First-principles data

HfVO<sub>4</sub> [P4/mmm] by DFT-HSE06 → magnetic moment 0.17 μB/atom